Simulation summary

compound & space group & case & functional & remark & result \\
\hline
Zr4AuC2As & P-6m2 & Ta substituting for Zr (site 2 of 2), 1 in 16 & SCAN+rVV10 & doubtful: it includes the strain energy of another functional's geometry & substitution energy 0.9 eV \\
CoNiPt2 & No. 25 & (110) surface plane, d_slab = 4.3 Å & HSE06 & doubtful: it includes the strain energy of another functional's geometry & surface energy γ 1.6 J/m^2 \\
Cs3KS2 & No. 115 & bismuth-for-sulfur substitution (Bi_{S}), on 1 of 8 sublattice sites & PBEsol & - & substitution energy 3.0 eV \\
FePd12Ti3 & No. 187 & neutral palladium vacancy defect (v_{Pd}) (next to 2 Fe, 8 Pd and 2 Ti), 48 atoms per supercell & MS0 & doubtful: the average over energy may be far from the value at the Fermi level itself, and can even change the other way & DOS within ~0.4 eV of EF 0.520 states/eV per atom; spin polarisation near the Fermi level -6.70 % \\
Y2Sc3AlN6 & C2 & Ga substituting for Sc (site 2 of 3), 1 in 9 & r2SCAN0 & - & theoretical widest band gap in the vicinity of the Fermi level 2.576 eV; theoretical E_LUMO − E_HOMO 2.576 eV \\
TaTe3 & No. 11 & - & r2SCAN+D3(BJ) & - & mean interlayer d-spacing 8.882 Å \\
LaCoGe3 & I4mm & (100) surface, 6.5 Å film & r2SCAN & - & DOS within ~0.2 eV of EF 0.478 states/eV per atom \\
AlAs2Ga2P & No. 156 & - & r2SCAN & - & cell length a 3.960 Å; cell length c 19.40 Å \\
Ba2Pt & No. 166 & (11-20) surface plane, d_slab = 6.8 Å & r2SCAN+SOC & - & surface energy γ 0.5 J/m^2 \\
MoSi4Ti & No. 12 & (110) surface plane, d_slab = 10.1 Å & r2SCAN & - & DOS within ~0.2 eV of EF 0.437 states/eV per atom \\
HfZr3Se6Te2 & P3m1 & neutral Te interstitial, 36-atom cell & r2SCAN & - & DOS within ~0.4 eV of EF 0.264 states/eV per atom \\
Ti2WC2 & R3m & - & r2SCAN & - & formation energy from the elements -0.8 eV atom⁻¹ \\
AgInTe2 & No. 122 & lead-for-indium substitution (Pb_{In}), on 1 of 8 sublattice sites & rev-vdW-DF2 & doubtful: it includes the strain energy of another functional's geometry & substitution energy 0.8 eV \\
As2Au3H3La3P & No. 146 & - & PET-OMat-S+D3(BJ) (machine-learned potential) & - & transverse sound velocity vt of the polycrystalline aggregate 2.229 km s⁻¹; Debye temperature from elastic constants 283.0 K \\
Hf5Fe4Pd & P4/mmm & (101) surface, 12.1 Å film & r2SCAN & - & WF 3.9 eV \\
MnS4Sn & No. 10 & two-dimensional crystal, 1 ML & rVV10 & - & valence band maximum below the vacuum level 6.4 eV \\
Cd2HgMg3S6 & No. 8 & neutral cadmium vacancy defect (v_{Cd}) (site 2 of 2), 36 atoms per supercell & r2SCAN & - & average nearest-neighbor outward relaxation at the defect site 0.012 Å; displacement d_max of the most displaced host atom 0.141 Å \\
Al2CaO4 & No. 11 & hydrogen-for-oxygen substitution (H_{O}) (site 3 of 4), on 1 of 16 sublattice sites & LDA & - & theoretical widest band gap in the vicinity of the Fermi level 4.660 eV; theoretical E_LUMO − E_HOMO 0.201 eV \\
Cu2PdSe4 & No. 74 & neutral selenium antisite on the palladium site (Se_{Pd}), relative to the pure elements, supercell of 28 atoms & r2SCAN+D3(BJ)-ATM & - & energy of formation 1.7 eV \\
AuFeSb4 & No. 14 & - & PBEsol & - & Debye temperature from elastic constants 236.4 K \\
BaMnO6Pt & No. 149 & neutral hydrogen in an interstitial position (H_{i}), 27 atoms per supercell & PBEsol & - & total spin magnetic moment of the cell 4 Bohr magnetons; maximum spin magnetic moment on a single atom 1.929 Bohr magnetons \\
As2HfMg & No. 160 & (11-20) surface plane, d_slab = 5.7 Å & HSE06 & - & theoretical electronic band gap 0.3 eV \\
V2Pt3 & I4/mmm & (110) surface, 7.6 Å film & PBEsol & - & DOS within ~0.2 eV of EF 1.205 states/eV per atom \\
Ga2SSe & No. 31 & - & HSE06+D3 & - & volume 23 Å3/atom \\